Simulation summary

Zr5Fe4Co (P4/mmm), (101) surface, 9.2 Å film
functional: HSE06
remark: doubtful
electron work function: 3.61 eV